Computed values

| Formula | System | Functional | Remark | log10(A / s⁻¹) for the reaction from the adsorbed state at 250 °C | log10 of the first-order rate constant for reaction of the adsorbed species, in s⁻¹, at 250 °C |
|---|---|---|---|---|---|
| bare W(110) surface | reaction [C5H14NSi]* + ZrCp(NMe2)3 → NMe2* + [C5H14NSi]Zr(C5H5)(NMe2)2* (ZrCp(NMe2)3 = (cyclopentadienyl)tris(dimethylamido)zirconium) at a full inhibitor layer of (dimethylamino)trimethylsilane (bound by SiMe3(NMe2) → SiC5H14N* + ½ H2; 2.0 per nm²), 1.48 nm² cell, gas at 10 Pa | transition-state theory on r²SCAN+rVV10 | not checked against measurements; from a constrained structure, not a true saddle; with estimated vibrations | 8.0 | -20.6 |
| bare Cu(111) | reaction SiH3(NSi2H6) → SiH3* + NSi2H6* at a full inhibitor layer of butanethiol (bound by BuSH → C4H9S* + ½ H2; 6.1 per nm²), less one molecule per cell,, 1.48 nm² cell, gas at 10 Pa | transition-state theory on r²SCAN+rVV10 | not checked against measurements; from a constrained structure, not a true saddle; the inhibitors move aside, over an unknown barrier; with estimated vibrations | 10.0 | -9.4 |